{"formula": "(2×1)-reconstructed Ge(100) surface with each dimer atom capped by a single H", "case": "etch step (*Ge)GeBr3 → *GeBr + GeBr2(g) (GeBr2 leaving; once the site has reacted with 2 HBr), computational cell spanning 1.28 nm² in the surface plane", "xc": "HSE06-D3(BJ)//r2SCAN+rVV10", "remark": "its k-points omit Γ, so the gap may be too wide; may include the relief of strain in an etched pit", "calculated gap of the thin slab with its surface states (after the step, with any gaseous product gone) [eV]": 1.86, "highest occupied level of the slab (after the step, with any gaseous product gone, relative to vacuum) [eV]": -5.33, "lowest unoccupied level of the slab (after the step, with any gaseous product gone, relative to vacuum) [eV]": -3.47}
{"formula": "α-cristobalite SiO2(101) with 4.9 single silanols per nm²", "case": "etch step (*O)SiF3 + HF(g) + NH3(g) → *OH + NH3(g) + SiF4(g) (HF breaking the last Si-O back bond, with NH3 as the proton's relay; once the site has reacted with 2 HF), 1.63 nm² cell", "xc": "r2SCAN+rVV10", "remark": "a proton is already shared or passed in the adsorbed state", "zero-point correction to the co-adsorption energy of both molecules before reaction [eV]": 0.28}
{"formula": "a 6-atom Fe cluster on monolayer WS2", "case": "lowest heaped or upright form", "xc": "r2SCAN+rVV10", "shortest Fe-Fe distance within the cluster [Å]": 2.30, "shortest distance to a surface S atom [Å]": 2.19, "net Bader charge on the cluster [e]": 1.20, "net Hirshfeld spin moment on the cluster [μB]": 17.9, "adhesion energy against the free cluster frozen in this shape (positive if bound) [eV]": 2.74}
{"formula": "silicon-rich a-SiN:H ([H] = 13 at.%, cell composition Si52N56H16)", "case": "reaction Si-H + H2 → Si-H + H2 of one molecule with one Si-H bond, at one 1.5 Å bond picked for a low transition state, with the attacked Si bonded to 1 H, 1 N and 2 Si, and the leaving H to 1 Si", "xc": "r2SCAN+rVV10", "remark": "the glass is a bond-switching model; a higher saddle may lie on the way", "zero-point correction to the transition-state energy (relative to the free gas and the empty glass) [eV]": 0.07}
{"formula": "3C-GaP", "case": "Sn atom occupying a P lattice site, most stable geometry for each charge state", "xc": "r²SCAN", "remark": "the spin is unsure; not checked against measurements", "lowest principal value of the elastic dipole (positive if it expands the crystal) (charge +1, Fermi level at the valence band top) [eV]": 6.7, "middle principal value of the elastic dipole (positive if it expands the crystal) (charge +1, Fermi level at the valence band top) [eV]": 6.7, "highest principal value of the elastic dipole (positive if it expands the crystal) (charge +1, Fermi level at the valence band top) [eV]": 13.6}
{"formula": "interstitial H near the interface of Hf0.5Zr0.5O2/SiO2 on Si(001)", "case": "0.6 Å into the amorphous SiO2 from interface 2, the first interface of SiO2 with Hf0.5Zr0.5O2, bonded to 1 O at charge +1, bonded to 1 Hf at charge -1, Fermi level at the VBM of Si, against H2 molecules", "xc": "HISS", "remark": "one site in one model; not checked against measurements", "formation energy (charge +1) [eV]": -0.46}
{"formula": "bare AlN(10-10) surface", "case": "ordered monolayer of the carboxylic acid C12H22O2 (R-COOH → RCOO* + H*, R = undec-10-enyl, H* on a surface anion), areal density 3.24 nm⁻², 1-molecule supercell", "xc": "rev-vdW-DF2", "number of gauche bonds in the tails [per cell]": 0, "mean number of bonds to the surface [per molecule]": 2, "mean bond length from the molecule's O to the surface's Al [Å]": 1.89}
{"formula": "LaAlO3 glass", "case": "one He atom", "xc": "r2SCAN on r2SCAN+rVV10 geometries", "remark": "not checked against measurements; a learned potential made the glass; in some cells the top is approximate, as no saddle converged, or a lower site may be missing", "barrier to diffusion (highest point of the easiest path through the glass, relative to the lowest site, median over 5 cells) [eV]": 0.99}
{"formula": "pristine Ru(10-10)", "case": "ordered monolayer of the carboxylic acid C9H18O2 (R-COOH → RCOO* + ½ H2, R = octyl), areal density 3.49 nm⁻², 2-molecule supercell", "xc": "rev-vdW-DF2", "remark": "not checked against measurements", "reaction energy per molecule (from the uncoated surface and the gas, negative if favourable) [eV]": -2.37, "reaction energy per area (from the uncoated surface and the gas, negative if favourable) [eV/nm²]": -8.3, "work function of the uncoated surface [eV]": 5.03}
{"formula": "Zn5 cluster on Ti(0001)", "case": "lowest-energy geometry found, no chemical reaction with the support", "xc": "r2SCAN+rVV10", "remark": "this method missed its lab check; a larger cell may hold a lower, longer shape; the slab's magnetism may be an artefact", "binding energy per atom against isolated adatoms (positive if bound) [eV]": 0.21, "energy to detach one atom as an isolated adatom [eV]": 0.38, "energy per atom relative to the bulk metal [eV]": -0.23, "binding energy per atom against free atoms (positive if bound) [eV]": 1.92, "energy to split into adsorbed clusters of 3 and 2 atoms [eV]": 0.37}
{"formula": "amorphous InZnO_x (In/Zn = 5/1)", "case": "O atom (bonded to 3 In and 1 Zn; 3.34 Å from the defect) at an O vacancy (charge +2; the missing O was bonded to 4 In; nearest metals In at 1.8 Å, In at 2.4 Å, In at 2.9 Å, In at 3.0 Å and Zn at 3.2 Å)", "xc": "r²SCAN", "remark": "such values missed their lab check; a learned potential made the glass", "quadrupole coupling C_Q of ¹⁷O [MHz]": 2.88, "field-gradient asymmetry η": 0.41}
{"formula": "CH3CCH* → CH2CCH* + H* on Rh(100)", "xc": "r2SCAN+rVV10//rev-vdW-DF2", "remark": "not checked against measurements", "reaction energy (each species adsorbed separately) [eV]": -0.07}